Simulation summary

trigonal In2AlSb3 [P-3m1, No. 164] by r²SCAN+SOC -> density of states within about 0.2 eV of the Fermi level 0.545 states/eV per atom, shear modulus (Hill average) 17.72 GPa, Young's modulus (Hill average) 48.18 GPa, elastic constant C11 79.39 GPa, elastic constant C12 42.79 GPa, elastic constant C13 50.21 GPa
LaYAl2O6 [I-42m], +1.6% biaxial strain in the (001) plane by PET-OMat-S (machine-learned potential) -> energy relative to the unstrained cell 5.095 meV/atom, mean in-plane stress, positive in tension 4.612 GPa
monoclinic Ca2HfRuO6 [C2/m, No. 12] by TPSS (remark: doubtful: it includes the strain energy of another functional's geometry) -> energy of formation -2.63 eV/atom
monoclinic Hf2ZrTiSi4 [Pm, No. 6], +4.5% (001) biaxial strain by r2SCAN -> density of states within about 0.2 eV of the Fermi level 0.274 states/eV per atom, energy relative to the unstrained cell 55.19 meV/atom, mean in-plane stress, positive in tension 11.15 GPa